Q: What does r²SCAN+U and HSE06 give for SrFeSe2O8 in P-1, #2?
A: The static dielectric constant κ is 11.

Task: estimate the DFT-r2SCAN result for SrLaGaO4 in I4mm (at 300 K).
Answer: wavenumber below which modes carry 50% of the heat in a polycrystal with 100 nm grains 88 cm-1 and wavenumber below which modes carry 90% of the heat in a polycrystal with 100 nm grains 420 cm-1